Calculated properties

* tetragonal KBa3Ti2Ta2O12 (P-4m2): G0W0@r2SCAN narrowing of the bands at the Fermi level by G0W0 from r2SCAN 9 %, occupied bandwidth by G0W0 from r2SCAN 0.31 eV, quasiparticle weight Z at the Fermi level by G0W0 from r2SCAN 0.55
* TlSnO3 (Pm-3m): G0W0@r2SCAN narrowing of the bands at the Fermi level by G0W0 from r2SCAN 3 %, occupied bandwidth by G0W0 from r2SCAN 9.91 eV, quasiparticle weight Z at the Fermi level by G0W0 from r2SCAN 0.57
* rhombohedral Zr5S8 (R-3m): G0W0@r2SCAN narrowing of the bands at the Fermi level by G0W0 from r2SCAN -1 %, occupied bandwidth by G0W0 from r2SCAN 1.55 eV, quasiparticle weight Z at the Fermi level by G0W0 from r2SCAN 0.68
* monoclinic Sn2OF5 (C2): G0W0@r2SCAN narrowing of the bands at the Fermi level by G0W0 from r2SCAN -2 %, occupied bandwidth by G0W0 from r2SCAN 2.22 eV, quasiparticle weight Z at the Fermi level by G0W0 from r2SCAN 0.60
* monoclinic Ge5Se6 (C2/m): G0W0@r2SCAN narrowing of the bands at the Fermi level by G0W0 from r2SCAN 0.00 %, occupied bandwidth by G0W0 from r2SCAN 9.32 eV, quasiparticle weight Z at the Fermi level by G0W0 from r2SCAN 0.71
* cubic Cs2TlPbF6 (Fm-3m): G0W0@r2SCAN narrowing of the bands at the Fermi level by G0W0 from r2SCAN 0.00 %, occupied bandwidth by G0W0 from r2SCAN 0.48 eV, quasiparticle weight Z at the Fermi level by G0W0 from r2SCAN 0.51
* rhombohedral LiCaTiWO6 (R3): G0W0@r2SCAN narrowing of the bands at the Fermi level by G0W0 from r2SCAN 13 %, occupied bandwidth by G0W0 from r2SCAN 0.48 eV, quasiparticle weight Z at the Fermi level by G0W0 from r2SCAN 0.59
* cubic Sr2ZnSbO6 (Fm-3m): G0W0@r2SCAN narrowing of the bands at the Fermi level by G0W0 from r2SCAN 10 %, occupied bandwidth by G0W0 from r2SCAN 6.42 eV, quasiparticle weight Z at the Fermi level by G0W0 from r2SCAN 0.49